First-principles data

Within r²SCAN on HSE06 geometries, an O-site vacancy next to substitutional Ag on the Zn site (V_O–Ag_Zn) in B4 zinc monoxide (charge +2, spin 1/2, about Cs symmetry, nucleus: Zn with 4 O at 1.96 to 2.01 Å, 3.28 Å from the atom with the most spin, mean of 2 alike) is found to have a zinc-67 nuclear quadrupole coupling constant (NQCC) of 6.44 MHz and a spin-up minus spin-down electron count in the atom's Voronoi cell of 0.004 electrons.